GeSi$_{4}$C$_{2}$ (Cm), arsenic substitutional on silicon (As$_\text{Si}$) (site 5 of 8), 1 out of 24 / DFT (LDA) / density of electronic states g(E) within roughly 0.4 eV on either side of the Fermi level 0.185 states/eV per atom
NiTiSi$_{4}$ (C2/m) / HSEsol / density of electronic states g(E) within roughly 0.4 eV on either side of the Fermi level 0.240 states/eV per atom